First-principles data

* AgMg₂₆O₂₇ (space group I4/mmm): DFT (r2SCAN) calculated density 3.84 g/cm³, decomposition energy (negative if stable) 26 meV atom⁻¹, cohesive energy E_c 5.15 eV/atom
* ScOs₃B₄ (space group Cmcm): r2SCAN+rVV10 calculated density 12.89 g/cm³, decomposition energy (negative if stable) 34 meV atom⁻¹, cohesive energy E_c 7.40 eV/atom, DOS at the Fermi level 0.19 per eV per atom
* MgOs₃B₄ (space group Cmcm): r2SCAN+rVV10 calculated density 12.68 g/cm³, cohesive energy E_c 6.85 eV/atom, DOS at the Fermi level 0.29 per eV per atom
* Sr₂CuO₂I (space group R-3m): r2SCAN+rVV10 calculated density 4.67 g/cm³, decomposition energy (negative if stable) 35 meV atom⁻¹, cohesive energy E_c 4.69 eV/atom
* HfZrOs2 (space group Fm-3m): DFT (r2SCAN) calculated density 15.60 g/cm³, decomposition energy (negative if stable) 2 meV atom⁻¹, cohesive energy E_c 7.77 eV/atom, DOS at the Fermi level 0.14 per eV per atom
* LaSiBr (space group P-3m1): r2SCAN+rVV10 calculated density 4.97 g/cm³, decomposition energy (negative if stable) -3 meV atom⁻¹, cohesive energy E_c 5.00 eV/atom, DOS at the Fermi level 0.28 per eV per atom
* LaRhSn₂ (space group Cmcm): r2SCAN+rVV10 calculated density 8.09 g/cm³, decomposition energy (negative if stable) 6 meV atom⁻¹, cohesive energy E_c 5.11 eV/atom, DOS at the Fermi level 0.44 per eV per atom
* hexagonal osmium diboride: r2SCAN+rVV10 calculated density 13.03 g/cm³, decomposition energy (negative if stable) 13 meV atom⁻¹, cohesive energy E_c 7.22 eV/atom, DOS at the Fermi level 0.33 per eV per atom; vs measured: OsB2 (orthorhombic, Pmmn): density 12.83 g/cm³ (theoretical density from lattice)
* HfCu2Zn (space group Fm-3m): r2SCAN+rVV10 calculated density 10.89 g/cm³, decomposition energy (negative if stable) -2 meV atom⁻¹, cohesive energy E_c 4.38 eV/atom, DOS at the Fermi level 0.31 per eV per atom
* CaCo₂Ge₂ (space group I4/mmm): r2SCAN+rVV10 calculated density 6.39 g/cm³, decomposition energy (negative if stable) -50 meV atom⁻¹, cohesive energy E_c 4.47 eV/atom, DOS at the Fermi level 0.33 per eV per atom
* YCu₂₆ (space group Fm-3m): DFT-PBEsol calculated density 9.01 g/cm³, DOS at the Fermi level 0.29 per eV per atom
* BaAlGeH (space group P3m1): r2SCAN+rVV10 calculated density 4.65 g/cm³, decomposition energy (negative if stable) -94 meV atom⁻¹, cohesive energy E_c 3.75 eV/atom
* ordered ZnSe₀.₀₆₂₅S₀.₉₃₇₅ (space group I-43m): DFT (r2SCAN) calculated density 4.22 g/cm³, decomposition energy (negative if stable) 2 meV atom⁻¹, cohesive energy E_c 3.17 eV/atom
* CeMg₂Si₂ (space group P4/mmm): DFT (r2SCAN) calculated density 3.89 g/cm³, decomposition energy (negative if stable) -17 meV atom⁻¹, cohesive energy E_c 3.83 eV/atom, DOS at the Fermi level 0.51 per eV per atom
* LiRhIn₂ (space group Fm-3m): DFT (r2SCAN) calculated density 8.35 g/cm³, decomposition energy (negative if stable) -20 meV atom⁻¹, cohesive energy E_c 3.45 eV/atom, DOS at the Fermi level 0.35 per eV per atom
* LaGeBr (space group P-3m1): r2SCAN+rVV10 calculated density 5.52 g/cm³, decomposition energy (negative if stable) 59 meV atom⁻¹, cohesive energy E_c 4.73 eV/atom, DOS at the Fermi level 0.34 per eV per atom